Computed values

With r²SCAN on HSE06 geometries, we obtain for Ir on C's site in C (space group Fd-3m) (charge 0, spin 1/2, about C3v symmetry, nucleus: C with 4 C at 1.52 to 1.55 Å, 4.01 Å from the atom with the most spin, mean of 3 alike) (remark: in a test radical the isotropic part was over 25% off the all-electron value) an isotropic ¹³C hyperfine coupling a of 18.0 MHz and an axial ¹³C hyperfine coupling b (A∥ = a + 2b) of 1.49 MHz.
With PBEsol on HSE06 geometries, we obtain for the Si self-interstitial (Si_{i}) in 3C-CSi (space group F-43m) (3C polytype, charge +3, spin 1/2, about C3v symmetry, nucleus: C with 5 Si at 1.82 to 2.02 Å, 1.82 Å from the atom with the most spin) (remark: the cell is far too small for this state) an isotropic ¹³C hyperfine coupling a of 56.3 MHz, an axial ¹³C hyperfine coupling b (A∥ = a + 2b) of 0.08 MHz and a net spin on the atom (in its Voronoi cell) of 0.009 electrons.